{"compound": "Mg in the symmetric tilt Σ3(111)/[11̄0] GB of fcc Cu", "system": "Cu-site substitution in the boundary plane, coverage one solute per 0.66 nm²", "method": "DFT-r2SCAN", "remark": "this method missed its lab check", "segregation energy from a substitutional site in bulk Cu (negative if bound) [eV]": 0.00}